First-principles data

| Compound | Space group | System | Functional | VBM depth below vacuum [eV] |
|---|---|---|---|---|
| GaAl4Sb5 | Imm2 | (100) surface, 8.7 Å film | r²SCAN | 5.0 |
| LiNbO2 | P63/mmc | (11-20) surface, 5.8 Å film | GGA-PBE | 2.9 |